Computed values

| Formula | Method | Remark | Result |
|---|---|---|---|
| substitutional sulfur on the molybdenum sublattice of an unsupported 2H-MoS₂ monolayer at 4% tensile biaxial strain | rev-vdW-DF2 | not checked against measurements | formation energy when neutral (from α-S and bcc Mo) 5.07 eV; energy of formation when neutral, molybdenum-rich environment 6.34 eV; energy of formation when neutral, sulfur-rich environment 2.53 eV |
| Mo-substitutional Cr in freestanding ML 2H-MoTe₂ | rev-vdW-DF2 | its spin or shape changed in this method; not checked against measurements | formation energy in the neutral charge state with bulk bcc Cr and bcc Mo as references 0.65 eV |
| K_ad on free-standing ML 2H-WS₂ | r2SCAN+rVV10 | depends on the cell's size; not checked against measurements | formation energy of the neutral defect relative to bulk bcc K -0.72 eV |
| Ti on W's site beside O on Se's site in free-standing monolayer 2H-WSe2 | HSE06 hybrid DFT | a lower bound, as the guest's own compounds aren't counted; not checked against measurements | neutral defect formation energy under W-rich conditions, with Ti referenced to hcp Ti and O to O₂ gas -3.37 eV; neutral defect formation energy under Se-rich conditions, with Ti referenced to hcp Ti and O to O₂ gas -4.34 eV |
| free-standing 1T-SnS₂ monolayer with Ti at the S site | HSE06 hybrid DFT | the same atoms are lower as another defect; a lower bound, as the guest's own compounds aren't counted; not checked against measurements | neutral defect formation energy under Sn-rich conditions, with μ_Ti referenced to hcp Ti 0.91 eV; neutral defect formation energy under S-rich conditions, with μ_Ti referenced to hcp Ti 1.59 eV |
| Cu_ad on free-standing ML 2H-MoSe₂ | rev-vdW-DF2 | not checked against measurements | neutral-state formation energy with face-centred cubic copper as the reference phase 2.34 eV |
| an adatom of Ni on free-standing monolayer 1T-HfS2 | r2SCAN+rVV10 | not checked against measurements | neutral-state formation energy with face-centred cubic nickel as the reference phase 0.62 eV |
| Ir at the Pd site of monolayer PdSe₂ in the pentagonal phase (free-standing) | HSE06 hybrid DFT | a hybrid suits the metal reservoir poorly; not checked against measurements | formation energy when neutral (from fcc Ir and fcc Pd) 1.46 eV |
| tantalum on the boron site in freestanding monolayer h-BN | HSE06 hybrid DFT | depends on the cell's size; not checked against measurements | neutral defect formation energy referenced to bcc Ta and α-B 6.43 eV |
| Bi adatom on free-standing monolayer phosphorene | rev-vdW-DF2 | not checked against measurements | formation energy in the neutral charge state (μ_Bi from bulk Bi) 1.74 eV |
| SH occupying one Se site in an unsupported 1T-phase PtSe₂ monolayer | rev-vdW-DF2 | a lower bound, as the guest's own compounds aren't counted; not checked against measurements | formation energy when neutral (Pt-rich, with S from α-S and H from H2 gas) 0.26 eV; formation energy when neutral (Se-rich, with S from α-S and H from H2 gas) 0.70 eV |
| Cl substituting for Te in free-standing monolayer GaTe | rev-vdW-DF2 | a lower bound, as the guest's own compounds aren't counted; not checked against measurements | ΔEf, neutral charge state, Ga-rich, Cl supplied by Cl₂ gas -0.49 eV; ΔEf, neutral charge state, Te-rich, Cl supplied by Cl₂ gas 0.09 eV |
| Sb substituting for Sn in free-standing monolayer SnO | HSE06 hybrid DFT | not checked against measurements | formation enthalpy of the neutral defect relative to solid Sb and α-Sn 1.75 eV |